Calculated properties

1. Fe$_2$BiLaO$_6$ (space group R3, rhombohedral), +2% isotropic strain within the (0001) plane: DFT-PBE largest single-site spin moment (m$_{max}$) 3.719 μB, E$_{strained}$ − E$_{unstrained}$ 8.641 meV/atom, half-trace of the in-plane stress tensor (compression negative) 5.642 GPa
2. TaScO$_4$ (space group P-4m2, tetragonal), at the lattice parameters of YTaO$_4$: HSEsol theoretical direct band gap 4.132 eV